amorphous Ga-Zn oxide (Ga:Zn = 1:5), O atom (neighbours Ga at 1.81 Å (which has 4 O), Zn at 1.91 Å (3 O), Zn at 1.95 Å (4 O); 5.72 Å from the defect) at an O vacancy holding one H (charge 0; as H on metal; the missing O was bonded to 4 Zn; nearest metals Zn at 1.8 Å, Zn at 1.8 Å, Zn at 2.2 Å, Zn at 2.7 Å and Zn at 3.3 Å) by LAK on r2SCAN geometries (remark: not checked against measurements; a learned potential made the glass; it may ionize in a larger cell; this form is never the stable one in HSE06) -> A_iso(¹⁷O) -18.2 MHz, smallest-magnitude principal value of the ¹⁷O hyperfine tensor -10.8 MHz, oxygen-17 principal hyperfine parameter A of intermediate magnitude -10.8 MHz, principal ¹⁷O hyperfine coupling constant of largest magnitude -32.9 MHz